## AuPN2 in I-42d, #122
DFT (r2SCAN) results
net moment: 0.00 μB per atom

## Ag16CuZn7Sn8Te8S24 in Cm, #8
r2SCAN+rVV10 results
net moment: 0.00 μB per atom

## Sr2AgGe3 in Fmmm
DFT (r2SCAN) results
energy of the cheapest swap of two unlike atoms: 0.82 eV

## Hg2CdSeS2 in Cmc21, #36
derived from HSE06+D3, and from the study of doping limits (r2SCAN, against HSE06's band edges) results
span between the two doping limits: 1.48 eV